Computed values

With r²SCAN-D4//ωB97X-D3(BJ), we obtain for the insertion channel of the gas-phase SiF₂ + Ga(CH₃)₃ reaction leading to Ga(SiF₂CH₃)(CH₃)₂ an enthalpy of reaction at 298 K of -175.9 kJ/mol.